DFT results

When monoclinic InCrI6 (indium chromium iodide) (space group C2) is calculated with r2SCAN+U+rVV10, the nearest-neighbour Cr–I distance is 2.75 Å and the nearest-neighbour In–I distance is 2.90 Å.
We ran r²SCAN on the 119Sn Mössbauer spectrum of AgSn (space group P63/mmc) and found that its Sn Mössbauer shift δ (w.r.t. CaSnO3 or SnO2) is 2.44 mm/s, its QS(Sn) is -0.37 mm/s, its electric field gradient V_zz at Sn is 4.45 ×10²¹ V/m² and its EFG asymmetry parameter η at the Sn site is 0.00.
When gamma-bismuth pyrostannate is calculated with GW (G0W0@r2SCAN), the computed smallest direct gap is 4.43 eV, the Z(VBM) is 0.77, the quasi-particle pole strength at the conduction band bottom is 0.83, the computed E_g (with SOC) is 3.60 eV and the computed lowest direct bandgap including spin-orbit interaction is 3.92 eV. As measured, Bi2Sn2O7 (phase not stated) has an optical gap of 2.75 eV (Tauc plot, hydrothermal powder, UV-vis diffuse reflectance).
We ran HSE06 on trigonal SrRuVO6 (strontium ruthenium vanadium oxide) (space group P3) and found that its computed VBM–CBM gap is 2.6 eV.
When cubic WCaSrBaO6 (space group F-43m) is calculated with HSE06, the computed VBM–CBM gap is 4.3 eV.
When orthorhombic Ag4S2F (space group Cmcm) is calculated with r²SCAN, the electric field gradient V_zz at S is -6.13 ×10²¹ V/m², the EFG asymmetry parameter η at the S site is 0.19, the absolute value of eQV_zz/h at the sulfur nucleus is 10.3 MHz, the highest zero-field quadrupole resonance frequency of the S nuclei is 5.17 MHz, the electric field gradient V_zz at F is 2.12 ×10²¹ V/m² and the EFG asymmetry parameter η at the F site is 0.97.
When cubic Ca4As2Te (space group Fd-3m) is calculated with r2SCAN+rVV10, the average Bader volume per Ca atom is 16.8 Å³, the average Bader volume per As atom is 51.8 Å³ and the average Bader volume per Te atom is 72.4 Å³.
We ran r2SCAN+rVV10 on monoclinic Tl3Y2AcSe6 (thallium yttrium actinium selenide) (space group C2/m) and found that its average Bader volume per Tl atom is 31.5 Å³, its average Bader volume per Y atom is 15.5 Å³, its average Bader volume per Ac atom is 25.3 Å³ and its average Bader volume per Se atom is 35.4 Å³.
We ran r2SCAN+rVV10 on orthorhombic RbFe2Te3 (rubidium iron telluride) (space group Cmcm) and found that its elastic tensor component C11 is 28.4 GPa, its elastic tensor component C12 is 14.8 GPa, its elastic tensor component C13 is 15.7 GPa, its elastic tensor component C22 is 27.5 GPa, its elastic tensor component C23 is 9.6 GPa and its elastic tensor component C33 is 44.4 GPa.
We ran r²SCAN on tetragonal Hf-Pd-Zn compound Hf8Pd3Zn (space group P4/mmm) and found that its hafnium 5d occupation number per atom is 3.1, its occupied Hf 5d band centre relative to E_F is -1.86 eV, its palladium 4d occupation number per atom is 9.2, its occupied Pd 4d band centre relative to E_F is -3.93 eV, its zinc 3d occupation number per atom is 9.9 and its occupied Zn 3d band centre relative to E_F is -7.40 eV.
We ran r2SCAN + spin-orbit coupling on Bi2(SeO4)(TeO3)2 (space group C2/c) and found that its valence-band spin splitting Δ_v is 0.00 meV, its valence-band spin-splitting constant is 0.00 eV Å, its conduction-band spin splitting is 0.00 meV and its conduction-band spin-splitting coefficient α is 0.00 eV Å.
We ran r2SCAN shifted to the HSE06 gap on orthorhombic cobalt disulfide (space group Pnma) and found that its long-wavelength refractive index is 4.13, its electronic contribution to the dielectric constant is 17.1, its index of refraction at 589 nm is 4.63, its zero-frequency electronic birefringence Δn(0) is 0.388, its double refraction for 589 nm light is 0.801 and its direct-transition absorption onset at α = 1 × 10⁴ cm⁻¹ is 1.22 eV. Experiment gives CoS2 (pyrite type, Pa-3) a refractive index of 2.5 (at 496 nm).
When Pd2ZrSb (space group P63/mmc) is calculated with r²SCAN, the average Bader volume per Pd atom is 19.0 Å³, the average Bader volume per Zr atom is 14.6 Å³ and the average Bader volume per Sb atom is 22.1 Å³.
When cubic YTh3P4 (yttrium thorium phosphide) (space group Pm-3m) is calculated with r²SCAN, the unscreened Drude plasma energy is 5.11 eV, the energy of the lowest-lying plasmon is 1.61 eV, the extent of the optically clear region above the plasmon energy is 0.09 eV, the solar absorptance of an opaque sample is 52 %, the T_vis of a 10 nm film is 64 % and the mean ε2 over 800–2500 nm (interband only, no Drude term) is 2.0.
We ran r²SCAN on monoclinic MoBiO4Br (space group C2/m) and found that its formation energy per atom is -1.7 eV per atom.
When monoclinic AuRbBr2Cl2 (space group C2/c) is calculated with r2SCAN+rVV10 shifted to the HSE06 gap, the long-wavelength refractive index is 2.14, the electronic contribution to the dielectric constant is 4.57, the index of refraction at 589 nm is 2.45, the zero-frequency electronic birefringence Δn(0) is 0.176, the double refraction for 589 nm light is 0.467 and the direct-transition absorption onset at α = 1 × 10⁴ cm⁻¹ is 2.49 eV.